First-principles data

With PBE+SOC, we obtain for Ga substituting for Si (site 1 of 2) in MoSiC2 in P3m1 (25% Ga) a near-Fermi-level density of states (DOS, window half-width ≈ 0.4 eV) of 0.443 states/eV per atom.